## K4IrO5 [I4], neutral O vacancy
DFT-r2SCAN results
change in net spin moment caused by a single vacancy: 0.00 μ_B

## Sc3N2H3 [R-3m]
DFT-r2SCAN results
modulus of elasticity in shear: 131 GPa
elastic modulus: 314 GPa